formula; case; functional; remark; mean on-site electrostatic potential of layer 2 with respect to that of layer 1 (layers labeled from the bottom) [mV]; charge transfer (CT) in electrons from lower layer 1 to upper layer 2 [×10¹² cm⁻²]; mean on-site electrostatic potential of layer 3 with respect to that of layer 2 (layers labeled from the bottom) [mV]; charge transfer (CT) in electrons from lower layer 2 to upper layer 3 [×10¹² cm⁻²]; mean on-site electrostatic potential of layer 4 with respect to that of layer 3 (layers labeled from the bottom) [mV]; charge transfer (CT) in electrons from lower layer 3 to upper layer 4 [×10¹² cm⁻²]
4-layer stack of BN in Ab Ca Bc Cb stacking; stacking sequence read from the bottom up, capital letters denote anions; r2SCAN+rVV10; not checked against measurements; -94.1; 2.94; -120.6; 3.20; -26.5; 0.15